Computed values

[WC] rock-salt PbTe (Fm-3m): energy of formation = -0.37 eV/atom; vs lab value: formation enthalpy -69.5 kJ/mol
[RPBE+D3] beta-Ge3N4 (P63/m) (remark: doubtful: it includes the strain energy of another functional's geometry): energy of formation = 0.06 eV/atom; vs lab value: Ge3N4 (phase not stated): formation enthalpy -15.7 kcal/mol (298 K)
[PBE] Ti2CrSi6 (C222): energy of formation = -0.46 eV/atom
[SevenNet-l3i5 (machine-learned potential)] ordered PbGe1.5Si3.5 (Cm): energy of formation = 0.18 eV/atom